Cu12Sb4S13 (I-43m): theory against experiment

Poisson's ratio. Calculations give 0.375 with BEEF-vdW, 0.361 with BLYP and 0.349 with vdW-DF2. Experiment gives 0.34 (tetrahedrite, synthetic).

Lattice constant a. Calculations give 10.19 Å with HSE06+D3, 10.32 Å with rev-vdW-DF2, 10.39 Å with DFT (PBE), 10.4 Å with HSE06 hybrid DFT, 10.06 Å with DFT-LDA, 10.31 Å with r2SCAN meta-GGA, 10.12 Å with revPBE+D3, 10.32 Å with r2SCANh, 10.2 Å with AM05, 10.25 Å with HSEsol, 10.39 Å with PBE0, 10.62 Å with B3LYP, 10.18 Å with DFT (PBEsol) and 10.55 Å with LAK. Measurements give 10.327 Å (tetrahedrite).

Young's modulus. Calculations give 42.1 GPa with vdW-DF2, 38.9 GPa with BLYP and 35.9 GPa with BEEF-vdW. Experiment gives 34 GPa (tetrahedrite).